Computed values

Calculations on the gas-phase reaction HfCp2Cl2 + SiF(OH)(OSiH3)2 → Hf(OSiF(OSiH3)2)CpCl2 + CpH (second reactant: a molecular model of a silanol beside a fluoride; surface modeled: silica) with r2SCAN-D4//ωB97X-D3(BJ) (remark: not checked against measurements) yield a reaction enthalpy at 298 K of -29.0 kJ/mol.